DFT results

With DFT (r2SCAN), we obtain for HfCd in P4/nmm a ⟨V_Bader⟩(Hf) of 19.7 Å³ and a ⟨V_Bader⟩(Cd) of 22.6 Å³.